According to r2SCAN+D3(BJ), C6H18B3Cl6N3Pb3 (R3c) has a formation energy per atom of -0.4 eV/atom.

At the DFT-HSE06 level, tetragonal Rb2ZrBr5Cl (I4mm) shows a formation energy per atom of -1.9 eV/atom.